ZrN(100) contact on LiF(100) by r2SCAN+rVV10 with HSE06 band edges (remark: this method failed a lab check: a barrier's change between two metals on one substrate) → electron barrier 4.15 eV, hole barrier 7.69 eV
Hf₃Te₂(001) on a LaOCl(001) substrate by r2SCAN+rVV10 → shortest distance across 3.43 Å, interface dipole 0.00256 eV
ZnSe(110) on a SrGd₂O₄(001) substrate by r2SCAN+rVV10 → work of separation 0.681 J/m², shortest distance across 1.92 Å, interface dipole 0.994 eV
CoTa₃B₅ (Amm2, no. 38) by r2SCAN → density 12.25 g/cm³, energy above competing phases 98 meV/atom, cohesive energy 7.24 eV/atom, states at Fermi level 0.26 per eV per atom
Co₂AlSi₂(112̄0) on a MgO(100) substrate, fit 2 by r2SCAN+rVV10 → shortest distance across 1.84 Å, interface dipole 1.49 eV
P21/c ZrO2(110) on C2/m Sc2Si2O7(110) by r2SCAN+rVV10 → work of separation 1.60 J/m², shortest distance across 2.06 Å, interface dipole -1.16 eV
I4/mmm Gd2BiO2(001) on Fm-3m BaO(100), fit 2 by r2SCAN+rVV10 with HSE06 band edges (remark: this method failed a lab check: a barrier's change between two metals on one substrate; 4f levels left out) → electron barrier 1.92 eV, hole barrier 1.31 eV
film of Cu on Si(111) by r2SCAN with HSE06 band edges → electron barrier 0.709 eV, hole barrier 0.410 eV; vs observed: Cu on Si: Schottky barrier for electrons 0.61 eV (thick diode, I-V), Schottky barrier for holes 0.46 eV (300 K)